We ran RPBE on r2SCAN+rVV10 geometries on single Hf adatom on a free-standing pristine 1H-WS₂ monolayer (remark: the same calculation in r2SCAN+rVV10 missed its lab check; a lower state that displaces an atom of the sheet isn't counted) and found that its binding energy at the most stable site, relative to the free atom (positive = bound) is 1.33 eV.